DFT results

r2SCAN+D3(BJ)-ATM run on MoNbAs3 (space group C2/m, monoclinic) finished: density of states within about 0.2 eV of the Fermi level = 0.428 states/eV per atom
r2SCAN run on Nb5Re2 (space group R-3m, rhombohedral) finished: density of states within about 0.2 eV of the Fermi level = 0.511 states/eV per atom
r2SCAN run on PdNi2In (space group P4/mmm), +1% biaxial strain in the (001) plane finished: density of states within about 0.2 eV of the Fermi level = 0.743 states/eV per atom, mean Fermi velocity = 2.980 10⁵ m/s, spin polarisation near the Fermi level = -66.05 %, largest spin moment on one atom = 0.422 μB, energy relative to the unstrained cell = 1.379 meV/atom, mean in-plane stress, positive in tension = 1.579 GPa
HSE06 run on In2SnC (space group P63/mmc, hexagonal) finished: density of states within about 0.2 eV of the Fermi level = 0.180 states/eV per atom
HSE06 run on CoIn2 (space group Fm-3m, cubic) (remark: doubtful: a missing or small moment may come from starting with too little spin, or none) finished: density of states within about 0.2 eV of the Fermi level = 0.546 states/eV per atom, mean Fermi velocity = 7.956 10⁵ m/s, shear modulus (Hill average) = 45.27 GPa, Young's modulus (Hill average) = 117.3 GPa, elastic constant C11 = 166.8 GPa, elastic constant C12 = 60.07 GPa
r2SCAN+SOC run on Au3In2 (space group P-3m1, trigonal), +1.6% biaxial strain in the (10-10) plane finished: density of states within about 0.2 eV of the Fermi level = 0.270 states/eV per atom
LAK run on MnGaAl (space group P42/mmc) finished: density of states within about 0.2 eV of the Fermi level = 0.437 states/eV per atom, spin polarisation near the Fermi level = -26.61 %, largest spin moment on one atom = 2.528 μB
r2SCAN run on delta-Pd2Al3 (space group P-3m1, trigonal), +2.25% shear strain between [0001] and [11-20] finished: density of states within about 0.2 eV of the Fermi level = 0.213 states/eV per atom, energy relative to the unstrained cell = 1.752 meV/atom, shear stress = 1.580 GPa
r2SCAN run on Nb4Ni (space group Fmmm, orthorhombic) finished: density of states within about 0.2 eV of the Fermi level = 0.978 states/eV per atom
PBEsol run on Ti2Tl3 (space group Fdd2, orthorhombic) finished: density of states within about 0.2 eV of the Fermi level = 0.708 states/eV per atom
LDA run on ZrTaCrC (space group P-6m2) finished: density of states within about 0.2 eV of the Fermi level = 1.171 states/eV per atom, spin polarisation near the Fermi level = -4.60 %, largest spin moment on one atom = 0.500 μB
GW (G₀W₀@PBEsol) run on TiCo (space group Pm-3m, cubic), -3.6% uniaxial strain along [111] finished: density of states within about 0.2 eV of the Fermi level = 0.728 states/eV per atom, spin polarisation near the Fermi level = 55.90 %
LAK run on ordered CdS0.5Te0.5 (space group Amm2, orthorhombic) finished: density of states within about 0.2 eV of the Fermi level = 0.172 states/eV per atom, mean Fermi velocity = 4.899 10⁵ m/s
HSE06 run on GeSbTe3 (space group R3m, rhombohedral) finished: density of states within about 0.2 eV of the Fermi level = 0.461 states/eV per atom
r2SCAN run on Sc4AuHgC2 (space group P-6m2, hexagonal) finished: density of states within about 0.2 eV of the Fermi level = 0.635 states/eV per atom
TASK run on GdAu2Li (space group Fm-3m) finished: density of states within about 0.2 eV of the Fermi level = 0.462 states/eV per atom, mean Fermi velocity = 6.867 10⁵ m/s, spin polarisation near the Fermi level = 22.18 %, largest spin moment on one atom = 6.992 μB
vdW-DF-cx run on HfN (space group P63/mmc), started as P63/mmc finished: density of states within about 0.2 eV of the Fermi level = 0.263 states/eV per atom
r2SCAN run on AuAg2Te2 (space group C2/m, monoclinic), +2.4% biaxial strain in the (010) plane, other dimensions held finished: density of states within about 0.2 eV of the Fermi level = 0.228 states/eV per atom
PBEsol run on Au4Ga3Bi3 (space group P3m1) finished: density of states within about 0.2 eV of the Fermi level = 0.389 states/eV per atom
AM05 run on V2RhNi (space group P4/mmm) finished: density of states within about 0.2 eV of the Fermi level = 1.159 states/eV per atom, mean Fermi velocity = 3.216 10⁵ m/s
mBEEF run on V2CoNiSi2 (space group P-4m2, tetragonal), +1% biaxial strain in the (001) plane finished: density of states within about 0.2 eV of the Fermi level = 0.496 states/eV per atom, largest spin moment on one atom = 0.659 μB
PBEsol run on Pt4S (space group P-421c), at 10 GPa finished: density of states within about 0.2 eV of the Fermi level = 0.477 states/eV per atom
r2SCAN run on TiVFeCo (space group F-43m), +0.8% biaxial strain in the (001) plane (remark: doubtful) finished: density of states within about 0.2 eV of the Fermi level = 0.758 states/eV per atom, mean Fermi velocity = 2.714 10⁵ m/s, spin polarisation near the Fermi level = 58.68 %, largest spin moment on one atom = 1.682 μB, energy relative to the unstrained cell = 1.411 meV/atom, mean in-plane stress, positive in tension = 2.346 GPa
PBEsol run on Fe4ZnGa3 (space group R-3m, rhombohedral) finished: density of states within about 0.2 eV of the Fermi level = 1.184 states/eV per atom, spin polarisation near the Fermi level = -74.68 %, largest spin moment on one atom = 1.284 μB